Simulation summary

## rhombohedral GaBiF$_{6}$ (R$\bar{3}$)
hybrid DFT (HSE06) results
computed electronic band gap: 6.22 eV

## tetragonal SnCs$_{2}$F$_{3}$Br (I4mm)
DFT-LDA results
computed electronic band gap: 3.32 eV